1. rhombohedral Sb2Te3 [R-3m, rhombohedral]: DFT (r2SCAN) calculated largest Eg near the Fermi energy 0.284 eV, calculated occupied-unoccupied gap 0.284 eV [experiment: band gap 0.3 eV (rhombohedral)]
2. tetragonal RbCl2 [I4/mmm, tetragonal]: DD-r2SCANH calculated largest Eg near the Fermi energy 4.982 eV, calculated occupied-unoccupied gap 4.982 eV